According to r²SCAN ΔSCF on r²SCAN+rVV10 geometries, a surface Ru atom (bonded to 6 Al and 4 Ru, and to Cl and W of the adsorbate; 0.2 Å above the adsorbate-free surface's top heavy atom; one of 2 alike) beside reacted WOCl4 (split into Cl3OW (on Al and Ru) and Cl (on Al and Ru)) on clean RuAl(110) (coverage 1.00 per nm²) (remark: its lab check passed, but had no case like this; other products may be lower) has a Ru 3d5/2 CLS relative to the substrate component of 0.51 eV, an initial-state contribution to the Ru 3d5/2 core-level shift relative to the substrate peak of 0.53 eV and a Ru 3d5/2 XPS shift due to final-state effects, measured from the substrate's own peak of -0.02 eV.